First-principles data

Within PW91, indium replacing germanium (InGe) (site 2 of 3) in Ge3N8Si2Sn (Pm, No. 6) (1 out of 6) is found to have a net spin magnetisation per cell of 1 μB and a largest local magnetic moment (spin contribution) of 0.233 μB.